Computed values

Formula  Space group  Method  Incompressibility [GPa]
AlNiLa  C2/m, monoclinic  hybrid DFT (HSE06)  68